DFT results

ordered Ta0.5Nb0.5P (Fmm2) by PET-OMat-S (machine-learned potential) → bulk modulus 195 GPa
Fe3CoB4 (Pm), uniaxially strained by -1% along [001] by GGA-PBE → magnetic moment 0.42 μB/atom
ordered In0.5Ga0.5AlO3 (R3), at p = 2.5 GPa by WC → volume 9.9 Å³/atom
sodium disulfide (Pm-3m), at p = 6 GPa by SCAN → calculated band gap 0.00 eV